Computed values

AuNiS2 in P63/mmc by PET-OMat-S (machine-learned potential) (remark: without LO-TO splitting) → highest optical phonon frequency at Γ 406 cm^-1